Computed values

Calculations on AsB (F-43m) (constant hydrostatic P = −2 GPa, tension ∥ [111], other σ$_{ij}$ relaxed, σ and ε referenced to the state under P alone) with r2SCAN (remark: on a k-mesh that may miss the band edges) yield a computed band gap at 0% tensile strain of 1.38 eV, a computed band gap at 1% tensile strain of 1.36 eV, a computed band gap at 2.5% tensile strain of 1.32 eV, a computed band gap at 5% tensile strain of 1.25 eV, a computed band gap at 7.5% tensile strain of 1.17 eV and a computed band gap at 10% tensile strain of 1.12 eV.